Calculated properties

potassium hexachloroniobate(IV) in P-3m1; PBEsol+DMFT; largest persistent d-electron local moment in the paramagnet 0.910 μ_B; largest instantaneous d-electron local moment 1.595 μ_B
FeNaP in P4/nmm, (100) surface, 11.3 Å film; PBEsol+DMFT; largest persistent d-electron local moment in the paramagnet 2.037 μ_B; largest instantaneous d-electron local moment 2.395 μ_B
cubic NbBaO3; PBEsol+DMFT; largest persistent d-electron local moment in the paramagnet 0.195 μ_B; largest instantaneous d-electron local moment 1.488 μ_B
PtCo3Fe3Mn in P4mm, Ag atom occupying a Mn lattice site, 1 in 4; PBEsol+DMFT (remark: not the ground state); largest persistent d-electron local moment in the paramagnet 3.363 μ_B; largest instantaneous d-electron local moment 3.575 μ_B
Al3RuZr3Ge2 in P31m, Ga atom occupying a Ge lattice site, 1 in 6; PBEsol+DMFT; largest persistent d-electron local moment in the paramagnet 0.040 μ_B; largest instantaneous d-electron local moment 1.424 μ_B
Ga2AuNiRh4 in P4/mmm, Al atom occupying a Ga lattice site (next to 4 Ni and 8 Rh), 1 in 8; PBEsol+DMFT; largest persistent d-electron local moment in the paramagnet 0.366 μ_B; largest instantaneous d-electron local moment 1.210 μ_B
Ni2Se3 in R-3c; PBEsol+DMFT; largest persistent d-electron local moment in the paramagnet 0.107 μ_B; largest instantaneous d-electron local moment 1.084 μ_B; quasiparticle mass renormalization 1.247
ordered Mn2FeGe0.5Si0.5 in P-4m2; PBEsol+DMFT; largest persistent d-electron local moment in the paramagnet 2.775 μ_B; largest instantaneous d-electron local moment 3.107 μ_B